| Crystal | Space group | System | Method | Remark | Result |
|---|---|---|---|---|---|
| w-AlN | - | B(Al)-V(N), charge +2, spin 1/2, about Cs symmetry, nucleus: Al with 4 N at 1.88 to 1.98 Å, 3.09 Å from the atom with the most spin | DD-PBE0 on HSE06 geometries | - | aluminum-27 nuclear quadrupole coupling eQV_zz/h 4.50 MHz; Voronoi atomic spin population ρ 0.006 electrons |
| amorphous In-Zn oxide (In:Zn = 1:5) | - | Zn atom (bonded to 4 O; 3.44 Å from the defect) at an O vacancy holding two H (charge 0; as two H on metals; the missing O was bonded to 4 Zn; nearest metals Zn at 1.7 Å, Zn at 2.0 Å, Zn at 2.1 Å, Zn at 2.6 Å and In at 3.1 Å) | r2SCAN | not checked against measurements; a learned potential made the glass; with the core hole its sign may differ | initial-state Zn 1s core-level shift (CLS) from the mean Zn binding energy in the defect-free film -0.10 eV; change in the atom's initial-state Zn 1s binding energy on introducing the defect 0.03 eV |
| wurtzite ZnO | P6₃mc, hexagonal | Mg(Zn)-Sn(Zn), charge +1, spin 1/2, about Cs symmetry, nucleus: Zn with 4 O at 1.94 to 2.04 Å, 3.31 Å from the atom with the most spin, mean of 2 alike | DD-PBE0 on HSE06 geometries | probably depends on the cell's size; the isotropic part lacks core polarization | isotropic hyperfine coupling constant of ⁶⁷Zn 18.4 MHz; ⁶⁷Zn anisotropic hyperfine constant b (A∥ = a + 2b) 0.26 MHz |
| nonpolar orthorhombic Pbcn polymorph of Hf₀.₅Zr₀.₅O₂ at cation fractions of 6.25% Ba and 6.25% W | - | stress-free, one quasi-random Hf14Zr14Ba2W2O64 cell | r2SCAN | not checked against measurements | energy relative to the polar orthorhombic Pca2_1 phase -4.3 meV per formula unit |
| gaseous S(NEtMe)2 | - | name: bis(ethylmethylamido)sulfur | ωB97M-V//ωB97X-D3(BJ) | - | N(2p) character of the hole left by vertical ionisation 76 %; H(1s) character of the hole left by vertical ionisation 15 %; C(2p) character of the hole left by vertical ionisation 5 %; r_rms of the orbital vacated on vertical ionisation 2.1 Å |
| zinc-blende ZnSe | F-43m | Sc on Zn's site, charge +1, atom: Zn with 4 Se at 2.43 to 2.50 Å, 4.1 Å from the defect | r2SCAN ΔSCF | such values missed their lab check, which had only other elements | ΔEB(Zn 2p) relative to the perfect crystal 0.38 eV; initial-state component of the zinc 2p XPS chemical shift, referenced to the defect-free host 0.40 eV; ΔEB(Zn 2p) due to final-state effects (vs. the pristine host) -0.02 eV |
| BN | F-43m | Cu on B's site, charge +1, spin 3/2, about Td symmetry, nucleus: B with 4 N at 1.55 to 1.57 Å, 4.44 Å from the atom with the most spin, mean of 12 alike | HSE06 | - | nuclear quadrupole coupling constant of ¹¹B -0.14 MHz; Voronoi atomic spin population ρ -0.002 electrons; p-projected spin magnetization within the atom's PAW sphere -0.001 electrons |
| bare monoclinic HfO2(-111) | - | O atom (bonded to H and O, and to Hf of the surface; donating an H bond to O) of intact adsorbed H2O2, coverage 0.76 per nm² | PBEsol ΔSCF on r2SCAN+rVV10 geometries | not checked against measurements; at best metastable, as a reacted form is lower; less sure, as electrons probably drifted into a level that the hole pulls down | O 1s core-level shift with respect to O bound to H and another O in gaseous H₂O₂ -2.59 eV |
| gaseous Cr(CO)4(SMe2)⁺ | - | doublet, cation of: tetracarbonyl(dimethyl sulfide)chromium | ωB97X-D3(BJ) | a ground state's spin is unsure | minimum Cr–C distance between central atom and ligand 1.942 Å; longest Cr–C distance from the central atom to a ligand 2.002 Å; distance between the chromium and sulfur atoms 2.321 Å; smallest C–Cr–C bond angle 90 degrees; ∠(C–Cr–C)_max 178 degrees; min ∠C-Cr-S 90 degrees |
| m-ZrO₂ | - | Cᵢ, net spin 1 μB at charge -3 and 0 μB at charge -4, in a metastable form at charge -3 | DD-r2SCAN | one charge is never the lowest (negative U); the same atoms are lower as another defect; the host also self-traps holes; such barriers missed their lab check, and real ones can be far lower | hole capture barrier from Marcus theory (initial charge state -4) 1.24 eV |
| rhombohedral GeTe | - | N(Te) | DD-RSH-CAM | a charge may not be stable; a further charge may be stable; this method missed its lab check | lowest stable defect charge state -3 e |
| gaseous F3NO | - | name: trifluoramine oxide | binary-encounter-Bethe (BEB) theory on G0W0 levels//ωB97X-D3(BJ) | not checked against measurements | energy of the electron-impact ionisation cross-section maximum 118 eV |